Simulation summary

The (001) surface plane of Ba8AuIn2 (C2/m) (15.1 Å thin film) was studied in DFT-HSE06 (remark: doubtful: the cells may differ in a second way, such as a distortion that only some of them made, so their differences needn't come from the stated change), where its workfunction equals 2.13 eV.